Calculated properties

| crystal | symmetry | functional | remark | result |
|---|---|---|---|---|
| orthorhombic MnTaSi | Amm2 | r2SCAN | - | C44 122 GPa; C55 162 GPa; C66 168 GPa |
| Mg3AlSn2 | Cmmm | r2SCAN | elastically unstable | C44 -3.7 GPa; C55 19.8 GPa; C66 20.2 GPa |
| monoclinic CoCa2BaF8 | P2/m | r²SCAN+U | - | C11 94.2 GPa; C12 58.0 GPa; C13 55.3 GPa; C22 132 GPa; C23 55.3 GPa; C33 154 GPa |
| CH2N4 | P1 | r²SCAN+rVV10 | - | C44 18.8 GPa; C55 10.4 GPa; C66 11.0 GPa; C14 -4.3 GPa; C15 -2.1 GPa; C16 0.5 GPa |
| orthorhombic YCaGe2 | Amm2 | r2SCAN | - | C11 141 GPa; C12 46.9 GPa; C13 20.9 GPa; C22 134 GPa; C23 30.9 GPa; C33 141 GPa |
| Sr2AlSn2 | Ibam | r2SCAN | - | C11 58.8 GPa; C12 24.6 GPa; C13 22.2 GPa; C22 64.9 GPa; C23 17.0 GPa; C33 65.4 GPa |
| cubic Tl3Sr | Pm-3m | r2SCAN | - | C11 48.4 GPa; C12 25.5 GPa; C44 18.7 GPa |
| CaPtO3 | Cmcm | r2SCAN | - | C11 373 GPa; C12 102 GPa; C13 69.2 GPa; C22 230 GPa; C23 130 GPa; C33 336 GPa |
| monoclinic Zn3Co4Nb2 | C2/m | r2SCAN | - | C44 57.7 GPa; C55 60.3 GPa; C66 92.0 GPa; C15 32.1 GPa; C25 -36.2 GPa; C35 10.1 GPa |
| tetragonal AgNiSc2C | P4/mmm | r2SCAN | - | C11 237 GPa; C12 39.0 GPa; C13 79.2 GPa; C33 288 GPa; C44 49.9 GPa; C66 47.4 GPa |
| NaHF2 | I4/mcm | r2SCAN | - | C11 97.3 GPa; C12 47.6 GPa; C13 13.9 GPa; C33 74.0 GPa; C44 14.3 GPa; C66 51.5 GPa |
| monoclinic C36H42Cr | C2 | r²SCAN+rVV10 | - | C46 -2.2 GPa |
| gamma-Li3PS4 | - | r2SCAN | - | C11 47.4 GPa; C12 27.4 GPa; C13 22.8 GPa; C22 52.3 GPa; C23 21.5 GPa; C33 59.9 GPa |
| monoclinic Cu2GeTe3 | Cc | r²SCAN+rVV10 | - | C11 102 GPa; C12 39.1 GPa; C13 34.5 GPa; C22 102 GPa; C23 34.5 GPa; C33 103 GPa |
| monoclinic PdSbSe4 | C2/m | r²SCAN+rVV10 | - | C46 -0.3 GPa |
| rhombohedral Ti4C3O | R-3m | r2SCAN | - | C11 479 GPa; C12 137 GPa; C13 125 GPa; C33 450 GPa; C44 151 GPa; C14 10.2 GPa |
| tetragonal Al2WTi5 | I4/mmm | r2SCAN | - | C11 241 GPa; C12 67.8 GPa; C13 97.0 GPa; C33 200 GPa; C44 84.9 GPa; C66 46.5 GPa |
| Cu3(SeO3)2Cl2 | P-1 | r2SCAN | - | C44 8.9 GPa; C55 27.1 GPa; C66 11.3 GPa; C14 4.2 GPa; C15 -13.5 GPa; C16 0.2 GPa |
| monoclinic Rb2Co(SeO4)2·6H2O | P21/c | r²SCAN+U | - | C44 8.8 GPa; C55 13.4 GPa; C66 5.7 GPa; C15 -5.2 GPa; C25 1.3 GPa; C35 -2.3 GPa |
| monoclinic BiAuSb2 | C2/m | r²SCAN+rVV10 | - | C44 45.1 GPa; C55 30.9 GPa; C66 23.9 GPa; C15 34.2 GPa; C25 -14.6 GPa; C35 -2.9 GPa |
| tetragonal Au2Cu2Ti3 | I4/mmm | r2SCAN | - | C11 204 GPa; C12 140 GPa; C13 120 GPa; C33 249 GPa; C44 89.0 GPa; C66 121 GPa |
| tetragonal BiPd6Zr | P4/mmm | r2SCAN | - | C11 222 GPa; C12 131 GPa; C13 123 GPa; C33 212 GPa; C44 59.6 GPa; C66 76.1 GPa |
| monoclinic Ru2Y3Ge4 | C2/m | r2SCAN | - | C11 159 GPa; C12 92.1 GPa; C13 55.0 GPa; C22 191 GPa; C23 62.4 GPa; C33 223 GPa |
| cubic Ga4Ru4Sr3 | I-43m | r2SCAN | - | C11 140 GPa; C12 61.8 GPa; C44 43.8 GPa |